DFT results

1. PbCdSSe (space group No. 186): r²SCAN average electron effective mass 0.32 m_0
2. GeO, freestanding sheet: r²SCAN average electron effective mass 0.64 m_0
3. CdHgZr2P3Cl3 (space group Cm): PBE+D3(BJ) average electron effective mass 0.44 m_0
4. Hf$_2$ZrSnSi$_4$O$_{16}$ (space group No. 115): r²SCAN average electron effective mass 0.63 m_0
5. Pb$_2$ZrTiO$_6$ (space group No. 99): r²SCAN (remark: doubtful) average electron effective mass 1.05 m_0
6. HfSSe (space group No. 12), freestanding sheet, 1L: rev-vdW-DF2 average electron effective mass 0.34 m_0
7. LiI$_3$O$_8$ (space group No. 81): r²SCAN average electron effective mass 1.29 m_0
8. CsRbCl$_2$ (space group No. 123): PBEsol average electron effective mass 0.41 m_0